When the loss of O⁻ from RhO(OH) on gas-phase electron attachment to leave neutral Rh(OH) is calculated with r²SCAN-D4//ωB97X-D3(BJ) (remark: not checked against measurements), the thermochemical threshold energy at 0 K is 3.15 eV.
We ran r²SCAN-D4//ωB97X-D3(BJ) on the gas-phase ion-pair formation e⁻ + InMe3(NH3) → InMe3⁻ + NH3⁺ + e⁻ (remark: not checked against measurements) and found that its thermochemical threshold energy at 0 K is 10.24 eV.
We ran ωB97M-V//ωB97X-D3(BJ) on the gas-phase ion-pair formation e⁻ + Hf(NMe2)2(OH) → Hf(NMe2)(OH)⁺ + NMe2⁻ + e⁻ (remark: not checked against measurements) and found that its thermochemical threshold energy at 0 K is 9.33 eV.
We ran PBE0-D3(BJ)//ωB97X-D3(BJ) on the gas-phase dissociative electron attachment e⁻ + AlH(vinyl) → Al(vinyl)⁻ + H (remark: not checked against measurements) and found that its thermochemical threshold energy at 0 K is 1.72 eV.
When the gas-phase dissociative ionization e⁻ + GaEtCl2 → GaEtCl + Cl⁺ + 2 e⁻ is calculated with B2GP-PLYP-D3(BJ)//ωB97X-D3(BJ) (remark: not checked against measurements), the thermochemical threshold energy at 0 K is 17.23 eV.
We ran PBE0-D3(BJ)//ωB97X-D3(BJ) on the dissociative attachment of a free electron to PFCl2 (gas phase, products PFCl⁻ and Cl) (remark: not checked against measurements) and found that its thermochemical threshold energy at 0 K is 2.36 eV.
We ran ωB97M-V//ωB97X-D3(BJ) on the gas-phase dissociative electron attachment e⁻ + Si(allyl)H3 → SiH3⁻ + allyl (remark: not checked against measurements) and found that its thermochemical threshold energy at 0 K is 1.65 eV.
When the gas-phase DI channel e⁻ + SiFCl2Br → 2e⁻ + SiCl2Br⁺ + F is calculated with B2GP-PLYP-D3(BJ)//ωB97X-D3(BJ) (remark: not checked against measurements), the thermochemical threshold energy at 0 K is 14.19 eV.
We ran B2GP-PLYP-D3(BJ)//ωB97X-D3(BJ) on the BBr2 + F⁺ + 2e⁻ channel in the electron ionization of gas-phase BFBr2 (remark: not checked against measurements) and found that its thermochemical threshold energy at 0 K is 24.32 eV.
We ran ωB97M-V//ωB97X-D3(BJ) on ion-pair production in the gas phase (e + AlH(NH2)2 → Al(NH2)2⁺ + H⁻ + e) (remark: not checked against measurements) and found that its thermochemical threshold energy at 0 K is 9.53 eV.
We ran r²SCAN-D4//ωB97X-D3(BJ) on the gas-phase dissociative ionization e⁻ + GeMeBr → GeBr + CH3⁺ + 2 e⁻ (remark: not checked against measurements) and found that its thermochemical threshold energy at 0 K is 12.63 eV.
When the gas-phase dissociative ionization e⁻ + Sc(OMe)2 → Sc(OMe)⁺ + OCH3 + 2 e⁻ is calculated with B2GP-PLYP-D3(BJ)//ωB97X-D3(BJ) (remark: not checked against measurements), the thermochemical threshold energy at 0 K is 10.97 eV.
We ran B2GP-PLYP-D3(BJ)//ωB97X-D3(BJ) on the gas-phase dissociative electron attachment e⁻ + BMeCl2 → BCl2⁻ + CH3 (remark: not checked against measurements) and found that its thermochemical threshold energy at 0 K is 3.21 eV.
When the gas-phase electron-impact reaction e + Ru(OAc) → Ru + OAc⁺ + 2e with rearrangement of the cation is calculated with B2GP-PLYP-D3(BJ)//ωB97X-D3(BJ) (remark: not checked against measurements; an atom's spin-orbit lowering may be too small), the thermochemical threshold energy at 0 K is 11.24 eV.
We ran CCSD(T)//ωB97X-D3(BJ) on the gas-phase dissociative ionization e⁻ + SiH3(vinyl) → SiH3⁺ + C2H3 + 2 e⁻ (remark: not checked against measurements) and found that its thermochemical threshold energy at 0 K is 12.17 eV.
We ran r²SCAN-D4//ωB97X-D3(BJ) on the gas-phase DI channel e⁻ + YI2(OH) → 2e⁻ + YI(OH)⁺ + I (remark: not checked against measurements) and found that its thermochemical threshold energy at 0 K is 9.94 eV.